According to HSE06 on r²SCAN geometries, an O atom (bonded to 2 In and 2 Zn; 3.01 Å from the defect) at an O vacancy holding two H (charge 0; as two H on metals; the missing O was bonded to 1 In, 1 Ga and 1 Zn; nearest metals Ga at 1.7 Å, Zn at 1.8 Å, In at 2.7 Å, Zn at 2.8 Å and In at 3.5 Å) in amorphous InGaZnO4 of low density (5.24 g/cm³) (remark: such values missed their lab check; a learned potential made the glass) has a quadrupole coupling C_Q of ¹⁷O of 3.36 MHz. At the DFT (r2SCAN) level, an O atom (neighbours Ga at 1.82 Å (which has 3 O), In at 2.14 Å (5 O), In at 2.20 Å (5 O), Ga at 2.34 Å (5 O); 3.16 Å from the defect) at an O vacancy (charge +1; the missing O was bonded to 1 In and 2 Ga; nearest metals Ga at 1.7 Å, In at 1.9 Å, Ga at 2.3 Å, Ga at 3.2 Å and Ga at 3.4 Å) in a-InGaO (In:Ga = 1:5) (remark: not checked against measurements; a learned potential made the glass; this form is never the stable one in HSE06) shows an isotropic ¹⁷O hyperfine coupling of -37.3 MHz, a principal ¹⁷O hyperfine value (smallest in size) of -25.4 MHz, a principal ¹⁷O hyperfine value (middle in size) of -25.6 MHz and a principal ¹⁷O hyperfine value (largest in size) of -60.8 MHz. According to rev-vdW-DF2//r²SCAN+rVV10, the etch step (*O)3Si(OH) + H3PO4(g) → (*O)2Si(OH)(OPO(OH)2) + *OH (H3PO4 breaking the Si-O back bond) on amorphous SiO2 slab terminated with OH at an areal density of 4.1 nm⁻² (Si site with initial Si-O bond lengths of 1.59, 1.62, 1.64 and 1.65 Å, cleavage of the 1.65 Å bond, 1.45 nm² surface cell) (remark: r2SCAN+rVV10 missed its lab check on barriers; a higher saddle may lie on the way; one patch of a glass that a learned potential made; one site of one small amorphous model; the surface is metastable, as it has a lower form) has an activation barrier (from the adsorbed state) of 1.07 eV, a transition-state energy (relative to the separated reactants) of -0.32 eV and a reverse barrier of 0.97 eV. According to DFT (r2SCAN), zinc blende GaN with substitutional O on 12.5% of anions, charge-compensated by cation vacancies on 4.17% of the cation sublattice (Ga46N42O6 supercell, cell shape and volume relaxed to zero stress) (remark: not checked against measurements) has an energy relative to the wurtzite phase of 22.9 meV per formula unit. At the ωB97M-V/C-PCM//B3LYP-D4 level, the wet-etch step in which F⁻(aq) cleaves the Si-Si bond of SiH(GeH3)2-SiH3 (cluster model of SiGe) (extra explicit waters: 3, etchant: 1 M, mechanism: associative) (remark: this method missed its lab check; no saddle was found, so a constrained structure stands in for it) shows a Gibbs energy of the second transition state relative to the separated reactants (Si-Si breaks, 25 °C) of 99.4 kJ/mol. According to HSE06 + Boltzmann transport with a constant relaxation time, orthorhombic Pd2Tl [Pnma] (r2SCAN cell and atomic positions, with c > a > b) (remark: the same calculation in r2SCAN missed its lab check on Hall coefficients for a constant mean free path; so anisotropic that a polycrystal's value can lie far from the mean) has an ordinary weak-field Hall coefficient at 295 K (negative if electron-like) (field along a) of 0.262 ×10⁻¹⁰ m³/C, an ordinary weak-field Hall coefficient at 295 K (negative if electron-like) (field along b) of -1.94 ×10⁻¹⁰ m³/C, an ordinary weak-field Hall coefficient at 295 K (negative if electron-like) (field along c) of 2.99 ×10⁻¹⁰ m³/C and an ordinary weak-field Hall coefficient at 295 K (negative if electron-like) (averaged over directions) of 0.437 ×10⁻¹⁰ m³/C. At the hybrid DFT (HSE06) level, H_{i} in zinc-blende cadmium(II) sulfide shows a highest stable charge of 1 e and a lowest stable charge of 0.00 e. According to r²SCAN+rVV10, the reaction Si-O + HF → Si-F + H-O of one molecule with one Si-O bond in H-free amorphous silicon oxycarbide with 9 at.% C (Si42C10O64 model) (scissile bond 1.68 Å, one site picked for low product energy, Si reaction center bound to 3 O and 1 C, departing O bound to 2 Si at 125° from the scissile bond) (remark: barely checked against measurements; the glass is a bond-switching model; probably about 0.2 eV too low, to judge by coupled cluster on molecules) has a transition-state energy (relative to the free gas and the empty glass) of 0.01 eV and an activation barrier (from the molecule's lowest state beside the bond) of 0.45 eV. At the LC-ωPBE level, Si dangling-bond defect of the Si_2O≡Si type near the interface of HfO2 on Si(001) (0.4 Å into the Si from interface 1, the upper (001) face of Si against HfO2, total charge 0, reaction: Si• + HF → Si-F + H) (remark: one path at one site in one model; the released atom ends up bonded, not free; an end point may not be fully relaxed; more than one step, with one saddle converged; not checked against measurements) shows an energy of the transition state relative to the neutral dangling bond alone and HF in the gas of 0.35 eV. At the B3LYP-D4/C-PCM level, the first transition state in the aqueous cleavage of the Si-N bond of Si(NH2)3-NH2 (a cluster model of silicon nitride) by H2O2 (keeping its O-O bond) (3 further explicit waters, etchant at 1 mol/L, associative path; at this point: Si-O forms) shows a Si-N distance (bond to the leaving group) of 1.856 Å, a magnitude of the imaginary frequency of 85 cm-1, a Si-O distance (forming bond) of 2.508 Å and an angle between the forming bond and the bond to the leaving group of 74 degrees. According to r²SCAN-D4//PBE0-D3(BJ), the gas-phase reaction Ti(NMe2)3(OEt) → Ti(NMe2)2(OEt) + NMe2 (remark: not checked against measurements) has a bond dissociation enthalpy at 298 K of 318.8 kJ/mol. At the DD-r²SCAN level, Zn_{Si} in 4H-silicon carbide [P63mc] (ground-state configuration in each charge state) (remark: the spin is unsure; not checked against measurements) shows a relaxation volume (charge 0) of 5.0 Å³, a slope of the formation energy with tensile biaxial strain in the (001) plane (charge 0) of -64 meV/% and a slope of the formation energy with tensile strain under uniaxial stress along [100] (charge 0) of -25 meV/%. According to ωB97X-D3(BJ), gaseous In(EtCp)Me⁺ (singlet, cation of: (ethylcyclopentadienyl)(methyl)indium) has a zero-point energy of 4.832 eV. At the rev-vdW-DF2 + harmonic transition-state theory level, O diffusing outward at the Ru(10-10) surface (oxygen at 1.4 atoms/nm², resurfacing from the most favorable site at most 2.15 Å deep to the most favorable surface site) shows a log10 of the rate constant in s⁻¹ (200 °C) of 11.9, a log10 of the rate constant in s⁻¹ (300 °C) of 12.1 and a log10 of the rate constant in s⁻¹ (400 °C) of 12.3. At the optB88-vdW//rev-vdW-DF2 level, BCl2 adsorbed on Mo(110) already carrying 23.2 B adatoms per square nanometre (1.12 nm² surface supercell) (remark: the same calculation in rev-vdW-DF2 missed its lab check on clean surfaces) shows a formation energy (against HCl(g), BH3(g) and H2(g)) of -2.85 eV. At the optB88-vdW//rev-vdW-DF2 level, MoF6 adsorbate on Mo3Si(110), Si-terminated (remark: the same calculation in rev-vdW-DF2 missed its lab check on binding energies) shows a harmonic free energy of adsorption at 10 Pa (200 °C) of -1.08 eV, a harmonic free energy of adsorption at 10 Pa (300 °C) of -0.85 eV and a harmonic free energy of adsorption at 10 Pa (400 °C) of -0.63 eV. At the PBE0-D3(BJ)//ωB97X-D3(BJ) level, gaseous NbCl5 (name: niobium pentachloride) (remark: not checked against measurements) shows a vertical ionization energy of 10.88 eV, an adiabatic ionization energy of 10.04 eV, a vertical electron affinity of 2.85 eV, an adiabatic electron affinity of 3.15 eV and an anion vertical detachment energy of 3.36 eV. According to harmonic free energies on RPBE//rev-vdW-DF2, a layer of Cl atoms adsorbed on Sc/Si-terminated ScSi(010) (lattice constants c < a < b) (1.16 nm² surface supercell) (remark: not checked against measurements; rough, and ignores reactions) has an equilibrium coverage (400 °C, under 10 Pa of Cl2) of 6.9 per nm². At the ωB97M-V/C-PCM//B3LYP-D4 level, the aqueous cleavage of the Al-N bond of Al(OH)2(H2O)-NHAl(OH)2(H2O) (a cluster model of AlN) by NH2OH (by its O) (plus 3 explicit H2O, etchant conc. 1 M, route beginning with attachment of the incoming group to the metal) (remark: this method missed its lab check; includes the metal's uptake of water; the metal may hold too few waters; forms with a further bridge, which can be much lower, were left out) shows a Gibbs energy of the reactant complex relative to the separated reactants (25 °C) of -24.6 kJ/mol, a Gibbs energy of the first transition state relative to the separated reactants (Al-O forms and H transfer, 25 °C) of 29.1 kJ/mol, a Gibbs energy of the intermediate relative to the separated reactants (with the bond whole and a new group other than water on the metal, 25 °C) of -14.9 kJ/mol, a Gibbs energy of the second transition state relative to the separated reactants (Al-N breaks, 25 °C) of 29.5 kJ/mol and a Gibbs energy of the product complex relative to the separated reactants (25 °C) of -58.5 kJ/mol. At the CCSD(T)//ωB97X-D3(BJ) level, the gas-phase dissociative ionization e⁻ + GeH3(tBu) → GeH2(tBu) + H⁺ + 2 e⁻ (remark: not checked against measurements) shows a thermochemical threshold energy at 0 K of 17.22 eV. According to optB88-vdW//rev-vdW-DF2, adsorbed CH2N on Al/Ir-terminated IrAl(110) (remark: the same calculation in rev-vdW-DF2 missed its lab check) has a formation energy (against CH4(g), NH3(g) and H2(g)) of 1.03 eV. According to r²SCAN-D4/SMD//B3LYP-D4, the aqueous cleavage of the Si-N bond of Si(OH)3-NHSiH3 (a cluster model of silicon nitride) by water (helped by ethylenediamine) (3 further explicit waters, etchant at 1 mol/L, associative path) (remark: this method missed its lab check) has a Gibbs energy of the reactant complex relative to the separated reactants (25 °C) of -7.8 kJ/mol, a Gibbs energy of the first transition state relative to the separated reactants (Si-O forms and H transfer, 25 °C) of 41.3 kJ/mol, a Gibbs energy of the first intermediate relative to the separated reactants (adduct, 25 °C) of 30.4 kJ/mol, a Gibbs energy of the second transition state relative to the separated reactants (H transfer, 25 °C) of 51.2 kJ/mol, a Gibbs energy of the second intermediate relative to the separated reactants (adduct, 25 °C) of 18.1 kJ/mol and a Gibbs energy of the third transition state relative to the separated reactants (Si-N breaks, 25 °C) of 19.9 kJ/mol. According to r²SCAN + dilute-defect thermodynamics, Si_{i} in tetragonal MoSi2 (molybdenum disilicide) [I4/mmm] (remark: not checked against measurements; may not be converged with the cell's size) has an effective formation energy at low temperature (stoichiometric crystal) of 5.23 eV. According to CCSD(T)//ωB97X-D3(BJ), the gas-phase bond fission of SiHFI2 yielding SiHI2 + F (remark: not checked against measurements) has a bond dissociation energy at 0 K of 6.33 eV.